Simulation summary

[r²SCAN] TiMoN2 in Pnma: cell volume per atom = 9.9 Å^3/atom